Computed values

rev-vdW-DF2 gives the MoO(OH)I2 adsorbate on Mo(321) (remark: this method missed its lab check; a bond is so stretched that an adsorbate may be little more than its pieces; some starts fell apart, so it may be short-lived) a formation energy taking Mo(s), HI(g), H2O(g) and H2(g) as the reference states of -7.67 eV.
HSE06 (relaxed in HSE06) gives substitutional Cl on the O site in amorphous In-Ga-O (In:Ga = 1:1) (relative to half a molecule each of Cl2 and O2, electron chemical potential at the CBM, O site with original nearest neighbours Ga at 1.84, 1.86 Å and In at 2.08 Å) (remark: a learned potential made the glass; not checked against measurements; one site in one model; the ion has left its site, so it's more like an interstitial near a neutral vacancy) a formation energy of the defect in the -1 charge state of 4.03 eV.
DFT (r2SCAN) predicts that interstitial carbon near the interfaces of SiO2 on the polar basal faces of 4H-SiC (3.3 Å into the amorphous SiO2 from interface 1, the Si face, (0001), of 4H-SiC against SiO2, bonded to 1 O + 1 Si at charge +2, bonded to 1 O + 2 Si at charge -2, Fermi level at the VBM of 4H-SiC, against graphite) (remark: one site in one model; not checked against measurements) has a formation energy, charge state +1 of 4.53 eV.
rev-vdW-DF2 predicts that Al(iPr-amd) adsorbed on Al/Co-terminated CoAl(110) (iPr-amd: N,N'-diisopropylacetamidinate) (remark: this method missed its lab check) has a formation energy taking Al(s), CH4(g), NH3(g) and H2(g) as the reference states of 3.66 eV.
hybrid DFT (HSE06) predicts that a-ZrO2/a-Al2O3 interface with a nearby oxygen vacancy (z = 3.0 Å into a-Al2O3 (z = 0 at interface 1), bonding neighbors: 3 Al, EF = 0 at the a-ZrO2 VBM, O2 molecules as chemical potential reference) (remark: one site in one model; not checked against measurements) has a formation energy, charge state +1 of 2.34 eV and a formation energy, charge state 0 of 6.23 eV.
optB88-vdW//rev-vdW-DF2 gives CCHCHC adsorbed on Si-terminated NbSi2(10-12) (remark: the same calculation in rev-vdW-DF2 missed its lab check) a formation energy relative to CH4(g) and H2(g) of 4.21 eV.
rev-vdW-DF2 gives Zn(Me-amd) adsorbed on Ni(111) (Me-amd: N,N'-dimethylacetamidinate) (remark: this method missed its lab check; some starts fell apart, so it may be short-lived) a formation energy taking Zn(s), CH4(g), NH3(g) and H2(g) as the reference states of 3.17 eV.
r²SCAN+rVV10//rev-vdW-DF2 gives SiF2CH3 on Si-terminated Mo5Si3(110) (remark: the same calculation in rev-vdW-DF2 missed its lab check) a formation energy relative to CH4(g), SiH4(g), HF(g) and H2(g) of -3.39 eV.
HSE06 (relaxed in HSE06) gives F_i in a-In-Ga-Zn-O (In:Ga:Zn = 2:1:1) (fluoride site at q = -1, bond lengths F–Zn 2.10 and 2.19 Å, F–In 2.26 Å, EF at the CBM, relative to ½F2) (remark: a learned potential made the glass; not checked against measurements; one site in one model) a formation energy of the defect in the -1 charge state of -2.92 eV.
optB88-vdW//rev-vdW-DF2 predicts that PF2* on mixed Ru/Si-terminated RuSi(110) (CsCl structure) (remark: the same calculation in rev-vdW-DF2 missed its lab check) has a ΔE_form with HF, PH3 and H2 gases as the energy reference of -2.15 eV.
hybrid DFT (HSE06) gives interstitial chlorine in low-density amorphous InGaZnO4 (4.75 g/cm³) (site that at charge -1 holds Cl as chloride bridging one Zn cation at 2.28 Å and two In cations at 2.83 and 2.98 Å, Fermi energy at the conduction band bottom, half of one Cl2 molecule as reference) (remark: a learned potential made the glass; not checked against measurements; one site in one model) a formation energy of the defect in the -1 charge state of -1.91 eV.
optB88-vdW//rev-vdW-DF2 gives Ir(CF3C(O)CC(CF3)O) adsorbed on Ir(111) (remark: the same calculation in rev-vdW-DF2 missed its lab check) a formation energy referenced to solid Ir and gas-phase H2O, CH4, HF and H2 of 10.10 eV.
optB88-vdW//rev-vdW-DF2 gives SiCl on Si-terminated TiSi(210) (b < c < a setting) (remark: the same calculation in rev-vdW-DF2 missed its lab check) a ΔE_form with SiH4, HCl and H2 gases as the energy reference of -1.17 eV.
hybrid DFT (HSE06) predicts that F_i in a-In-Ga-Zn-O (In:Ga:Zn = 2:2:1) (site where it relaxes to a fluoride ion in the -1 charge state, d(F–In) = 2.12, 2.18, 2.60 Å, EF = EC, μ_F = ½E(F2)) (remark: a learned potential made the glass; not checked against measurements; one site in one model) has a formation energy of the defect in the -1 charge state of -2.96 eV.
optB88-vdW//rev-vdW-DF2 predicts that NH* on Al/Ni-terminated NiAl(110) precovered with 10.7 O*/nm² (simulation cell of 0.94 nm² in the surface plane) (remark: the same calculation in rev-vdW-DF2 missed its lab check on clean surfaces; the surface itself rearranges; the layer rearranges into a higher form than its reference, and a lower one may exist) has a formation energy relative to NH3(g) and H2(g) of -0.32 eV and a shift in adsorption energy vs. the clean surface (positive if weaker) of 0.10 eV.
rev-vdW-DF2 predicts that CH3N(CH)CH adsorbed on Al/Rh-terminated RhAl(110) (remark: this method missed its lab check) has a ΔE_form with CH4, NH3 and H2 gases as the energy reference of 3.85 eV.
optB88-vdW//rev-vdW-DF2 predicts that Cu(CH3)* on Al-terminated θ-CuAl2(001) (remark: the same calculation in rev-vdW-DF2 missed its lab check) has a formation energy relative to Cu(s), CH4(g) and H2(g) of 0.70 eV.
rev-vdW-DF2 gives CH3C(CH3)NCHC on Si-terminated CoSi2(111) (remark: this method missed its lab check) a ΔE_form with CH4, NH3 and H2 gases as the energy reference of 5.24 eV.
DFT (r2SCAN) gives interstitial O in amorphous In-Ga-Zn oxide (In:Ga:Zn = 2:1:3) (at a site where it rests at charge 0 as a peroxide ion, with O bonded to Ga at 1.91 Å, In at 2.38 Å, and O bonded to Zn at 2.01 Å, Zn at 2.02 Å, Zn at 2.15 Å, Fermi level at the conduction band minimum, against ½O2) (remark: a learned potential made the glass; not checked against measurements, and a related check on crystals missed; a single hole may be bound too weakly; one site in one model; includes a lasting rearrangement of the glass) a formation energy of the defect in the -1 charge state of 0.25 eV.
r²SCAN+rVV10//rev-vdW-DF2 gives adsorbed CH3CH on N/Ti-terminated TiN(100) (remark: the same calculation in rev-vdW-DF2 missed its lab check) a formation energy relative to CH4(g) and H2(g) of 2.53 eV.
optB88-vdW//rev-vdW-DF2 predicts that SiClN(C(CH3)(NCH3))(CH3) adsorbed on Ni/Si-terminated NiSi(010) (axes b < a < c) (remark: the same calculation in rev-vdW-DF2 missed its lab check; some starts fell apart, so it may be short-lived) has a formation energy relative to CH4(g), NH3(g), SiH4(g), HCl(g) and H2(g) of 0.83 eV.
RPBE//rev-vdW-DF2 gives the CH3CHC(O)CHCHCHC adsorbate on Rh(111) (remark: the same calculation in rev-vdW-DF2 missed its lab check) a ΔE_form with CH4, H2O and H2 gases as the energy reference of 8.95 eV.
HSE06 (relaxed in HSE06) predicts that an H2O impurity (one molecule, intact or as two OH) in amorphous 1:1:4 In-Ga-Zn oxide (at a site beside a void where it rests at charge 0 as two hydroxyls, with O bonded to Zn at 2.06 Å, Zn at 2.14 Å, In at 2.20 Å, and O bonded to Zn at 2.06 Å, In at 2.20 Å, Fermi level at the conduction band minimum, against water vapour) (remark: a learned potential made the glass; not checked against measurements, and a related check on crystals missed; without dispersion; one site in one model) has a formation energy of the defect in the 0 charge state of -1.12 eV.
DFT (r2SCAN) gives a-HfO2/a-InGaZn4O7 interface with a nearby oxygen vacancy (5.5 Å deep in a-InGaZn4O7 from interface 1, bonded to 1 In and 3 Zn, for EF at the valence band edge of a-InGaZn4O7 and O2 molecules as the reservoir) (remark: one site in one model; a nearby site is lower; a lower state of another sort isn't counted; not converged with the cell's size; a lower structure may be missing; not checked against measurements) a formation energy, charge state +2 of 0.92 eV.
optB88-vdW//rev-vdW-DF2 gives IrH(PF3)2 adsorbed on Si-terminated IrSi(011) (axes b < a < c) (remark: the same calculation in rev-vdW-DF2 missed its lab check) a formation energy taking Ir(s), HF(g), PH3(g) and H2(g) as the reference states of -6.07 eV.
hybrid DFT (HSE06) predicts that interstitial O near the interface of SiO2 on Si(001) under 1.5% biaxial compression (6.0 Å into the amorphous SiO2 from interface 1, bonded to 2 Si at charge 0, bonded to 2 Si at charge -2, Fermi level at the VBM of Si, against O2 molecules) (remark: one site in one model; probably a metastable form; the defect moves or rebonds away from this site; not converged with the cell's size; its depth differs with its charge; not checked against measurements) has a formation energy, charge state -2 of -0.19 eV.
optB88-vdW//rev-vdW-DF2 gives the Cu(111) surface with adsorbed Cu(CF3C(O)CC(CF3)O) (remark: the same calculation in rev-vdW-DF2 missed its lab check) a formation energy referenced to solid Cu and gas-phase H2O, CH4, HF and H2 of 10.17 eV.
RPBE//rev-vdW-DF2 predicts that CH3O on Ni-terminated δ-Ni2Si(100), axes b < a < c (remark: the same calculation in rev-vdW-DF2 missed its lab check) has a ΔE_form with CH4, H2O and H2 gases as the energy reference of 1.06 eV.
hybrid DFT (HSE06) predicts that interstitial O in amorphous In-Ga oxide (In:Ga = 1:2) (at a site where it rests at charge 0 as a peroxide ion, with O bonded to Ga at 1.83 Å, In at 2.26 Å, and O bonded to In at 2.14 Å, In at 2.45 Å, Fermi level at the conduction band minimum, against ½O2) (remark: a learned potential made the glass; not checked against measurements, and a related check on crystals missed; one site in one model) has a formation energy of the defect in the 0 charge state of 1.00 eV.
RPBE//rev-vdW-DF2 predicts that Al(CH3)3I adsorbed on an aluminum-terminated γ-TiAl(110) slab (remark: the same calculation in rev-vdW-DF2 missed its lab check) has a formation energy taking Al(s), CH4(g), HI(g) and H2(g) as the reference states of 0.88 eV.
r²SCAN+rVV10//rev-vdW-DF2 gives C atom adsorbed on Ru(0001) at a N precoverage of 3.9 nm⁻² (simulation cell of 1.02 nm² in the surface plane) (remark: the same calculation in rev-vdW-DF2 missed its lab check on clean surfaces; the layer rearranges into a higher form than its reference, and a lower one may exist; the search may have missed a lower arrangement of the layer) a formation energy relative to CH4(g) and H2(g) of 2.10 eV and a shift in adsorption energy vs. the clean surface (positive if weaker) of 0.97 eV.
HISS gives self-trapped holes (a peroxide at charge +2) in amorphous Ga2O3 (on atoms within a few Å of an O site at the top of the valence band, originally bonded to Ga at 1.84 Å, Ga at 1.92 Å, Ga at 2.11 Å, Fermi level at the conduction band minimum, against the perfect film) (remark: a learned potential made the glass; not checked against measurements, and a related check on crystals missed; one site in one model) a formation energy of the defect in the +2 charge state of 5.61 eV.